Formula	Space group	System	Theory	Remark	Result
molybdenum	Im-3m, #229	Ru_Mo + O_i defect complex, cell with 108 lattice sites, defect–defect distance 4.84 Å, 1 bridging host atom, O 6-fold coordinated to Mo	DFT (r2SCAN)	not checked against measurements; the interaction reaches far, so further shells and periodic images may matter	binding energy (positive if they attract) 0.248 eV
Ru	P63/mmc	B-C pair (interstitial B and interstitial C), 96-site supercell, 3.51 Å apart, sharing 1 host neighbour, B beside 6 Ru, C beside 6 Ru	RPBE on rescaled r2SCAN geometries	not checked against measurements; may not be converged with the cell's size	binding energy (positive if they attract) -0.051 eV
aluminum	Fm-3m, #225	Cu_Al + O_i defect complex, cell with 108 lattice sites, defect–defect distance 4.43 Å, 1 bridging host atom, O 4-fold coordinated to Al	PBEsol on rescaled r2SCAN geometries	not checked against measurements; may not be converged with the k-mesh	binding energy (positive if they attract) 0.009 eV
copper	Fm-3m, #225	Zn_Cu + H_i defect complex, 108 atoms in the defect-free supercell	RPBE on rescaled r2SCAN geometries	not checked against measurements	binding energy (of the most stable configuration found, positive if they attract) 0.005 eV
ruthenium aluminide	Pm-3m, #221	C_i–C_i defect pair, CsCl structure, 108-atom host supercell	DFT (r2SCAN)	not checked against measurements	binding energy (of the most stable configuration found, positive if they attract) -0.052 eV